Computed values

| compound | space group | case | functional | remark | result |
|---|---|---|---|---|---|
| tetragonal ordered W$_{0.5}$Mo$_{0.5}$Pt | I4/mmm | on the lattice of WMoRh2 | DFT-PBEsol | - | resistivity times mean free path, ρλ (in the basal plane) 8.874 10⁻¹⁶ Ω m²; resistivity times mean free path, ρλ (along c) 7.744 10⁻¹⁶ Ω m² |
| hexagonal LaZn$_{2}$Ga$_{3}$ | P6/mmm | - | DFT-PBEsol | - | resistivity times mean free path, ρλ (in the basal plane) 11.09 10⁻¹⁶ Ω m²; resistivity times mean free path, ρλ (along c) 11.29 10⁻¹⁶ Ω m²; Poisson's ratio (Hill average) 0.316; longitudinal speed of sound in a polycrystal 4.104 km/s; transverse speed of sound in a polycrystal 2.130 km/s; elastic Debye temperature 268.6 K |
| NiTeSe | P3m1 | - | DFT-PBEsol | - | resistivity times mean free path, ρλ (in the basal plane) 13.55 10⁻¹⁶ Ω m²; resistivity times mean free path, ρλ (along c) 13.68 10⁻¹⁶ Ω m² |
| tetragonal ZrSi$_{2}$Ge | I4/mmm | - | DFT (r2SCAN) | - | resistivity times mean free path, ρλ (in the basal plane) 8.647 10⁻¹⁶ Ω m²; resistivity times mean free path, ρλ (along c) 9.792 10⁻¹⁶ Ω m² |
| YCuIn3 | I4mm | - | DFT-PBEsol | - | resistivity times mean free path, ρλ (in the basal plane) 21.73 10⁻¹⁶ Ω m²; resistivity times mean free path, ρλ (along c) 45.67 10⁻¹⁶ Ω m²; Poisson's ratio (Hill average) 0.301; longitudinal speed of sound in a polycrystal 4.008 km/s; transverse speed of sound in a polycrystal 2.136 km/s; elastic Debye temperature 253.4 K |
| IrRh | P4/mmm | - | r2SCAN+rVV10 | - | resistivity times mean free path, ρλ (in the basal plane) 3.628 10⁻¹⁶ Ω m²; resistivity times mean free path, ρλ (along c) 3.772 10⁻¹⁶ Ω m² |
| NiAgIn4 | P4/mmm | - | DFT-PBEsol | - | resistivity times mean free path, ρλ (in the basal plane) 10.20 10⁻¹⁶ Ω m²; resistivity times mean free path, ρλ (along c) 12.51 10⁻¹⁶ Ω m²; Poisson's ratio (Hill average) 0.335; longitudinal speed of sound in a polycrystal 3.710 km/s; transverse speed of sound in a polycrystal 1.848 km/s; elastic Debye temperature 223.2 K |
| hexagonal SrZn$_{2}$ | P6/mmm | - | DFT (r2SCAN) | - | resistivity times mean free path, ρλ (in the basal plane) 9.815 10⁻¹⁶ Ω m²; resistivity times mean free path, ρλ (along c) 11.85 10⁻¹⁶ Ω m² |
| TaCu3 | P4/mmm | - | DFT-PBEsol | - | resistivity times mean free path, ρλ (in the basal plane) 6.489 10⁻¹⁶ Ω m²; resistivity times mean free path, ρλ (along c) 12.84 10⁻¹⁶ Ω m² |
| tetragonal Mg$_{4}$AlSn | P4/mmm | - | DFT-PBEsol | - | resistivity times mean free path, ρλ (in the basal plane) 18.79 10⁻¹⁶ Ω m²; resistivity times mean free path, ρλ (along c) 20.42 10⁻¹⁶ Ω m²; Poisson's ratio (Hill average) 0.265; longitudinal speed of sound in a polycrystal 5.196 km/s; transverse speed of sound in a polycrystal 2.940 km/s; elastic Debye temperature 333.6 K |
| kotulskite (PdTe) | P63/mmc | - | DFT (r2SCAN) | - | resistivity times mean free path, ρλ (in the basal plane) 13.24 10⁻¹⁶ Ω m²; resistivity times mean free path, ρλ (along c) 7.428 10⁻¹⁶ Ω m² |
| tetragonal Mo$_{3}$In | P4/mmm | - | DFT (r2SCAN) | - | resistivity times mean free path, ρλ (in the basal plane) 14.16 10⁻¹⁶ Ω m²; resistivity times mean free path, ρλ (along c) 17.82 10⁻¹⁶ Ω m² |
| tetragonal WS | I4$_{1}$md | - | DFT (r2SCAN) | - | resistivity times mean free path, ρλ (in the basal plane) 6.982 10⁻¹⁶ Ω m²; resistivity times mean free path, ρλ (along c) 15.58 10⁻¹⁶ Ω m² |
| LaCuAlSi2 | I-4m2 | - | DFT-PBEsol | - | resistivity times mean free path, ρλ (in the basal plane) 20.30 10⁻¹⁶ Ω m²; resistivity times mean free path, ρλ (along c) 8.250 10⁻¹⁶ Ω m²; Poisson's ratio (Hill average) 0.302; longitudinal speed of sound in a polycrystal 5.513 km/s; transverse speed of sound in a polycrystal 2.939 km/s; elastic Debye temperature 375.2 K |
| Ta4WMo | P4/mmm | - | DFT-PBEsol | - | resistivity times mean free path, ρλ (in the basal plane) 5.401 10⁻¹⁶ Ω m²; resistivity times mean free path, ρλ (along c) 10.33 10⁻¹⁶ Ω m²; Poisson's ratio (Hill average) 0.381; longitudinal speed of sound in a polycrystal 4.358 km/s; transverse speed of sound in a polycrystal 1.911 km/s; elastic Debye temperature 250.6 K |
| rhombohedral Hf$_{2}$InC | R$\bar{3}$m | - | DFT (r2SCAN) | - | resistivity times mean free path, ρλ (in the basal plane) 14.79 10⁻¹⁶ Ω m²; resistivity times mean free path, ρλ (along c) 70.23 10⁻¹⁶ Ω m²; energy relative to the P63/mmc structure 26.03 meV/atom |
| tetragonal Zr$_{2}$RuZn | P4/mmm | - | DFT-PBEsol | - | resistivity times mean free path, ρλ (in the basal plane) 20.82 10⁻¹⁶ Ω m²; resistivity times mean free path, ρλ (along c) 17.60 10⁻¹⁶ Ω m²; Poisson's ratio (Hill average) 0.335; longitudinal speed of sound in a polycrystal 5.172 km/s; transverse speed of sound in a polycrystal 2.579 km/s; elastic Debye temperature 332.5 K |
| rhombohedral BaIrNiZn | R3m | - | DFT (r2SCAN) | - | resistivity times mean free path, ρλ (in the basal plane) 13.91 10⁻¹⁶ Ω m²; resistivity times mean free path, ρλ (along c) 54.06 10⁻¹⁶ Ω m² |
| rhombohedral CaPdAuGa | R3m | - | DFT-PBEsol | doubtful: two programs disagree under PBEsol | resistivity times mean free path, ρλ (in the basal plane) 8.453 10⁻¹⁶ Ω m²; resistivity times mean free path, ρλ (along c) 21.33 10⁻¹⁶ Ω m² |
| trigonal ZrPd$_{2}$P$_{2}$ | P$\bar{3}$m1 | - | DFT-PBEsol | - | resistivity times mean free path, ρλ (in the basal plane) 9.636 10⁻¹⁶ Ω m²; resistivity times mean free path, ρλ (along c) 7.894 10⁻¹⁶ Ω m²; Poisson's ratio (Hill average) 0.335; longitudinal speed of sound in a polycrystal 5.684 km/s; transverse speed of sound in a polycrystal 2.829 km/s; elastic Debye temperature 374.1 K |
| MgPt2Al | I4/mmm | - | DFT (r2SCAN) | - | resistivity times mean free path, ρλ (in the basal plane) 17.57 10⁻¹⁶ Ω m²; resistivity times mean free path, ρλ (along c) 7.058 10⁻¹⁶ Ω m² |
| hexagonal MoRu$_{2}$Ni | P$\bar{6}$m2 | at 4.5 GPa | DFT (r2SCAN) | - | resistivity times mean free path, ρλ (in the basal plane) 5.392 10⁻¹⁶ Ω m²; resistivity times mean free path, ρλ (along c) 6.502 10⁻¹⁶ Ω m² |
| tetragonal W$_{2}$RhAl | I4/mmm | on the lattice of W2RhCo | DFT-PBEsol | - | resistivity times mean free path, ρλ (in the basal plane) 7.399 10⁻¹⁶ Ω m²; resistivity times mean free path, ρλ (along c) 15.82 10⁻¹⁶ Ω m² |
| ZnCu | P-6m2 | - | vdW-DF2 | - | resistivity times mean free path, ρλ (in the basal plane) 6.950 10⁻¹⁶ Ω m²; resistivity times mean free path, ρλ (along c) 7.808 10⁻¹⁶ Ω m² |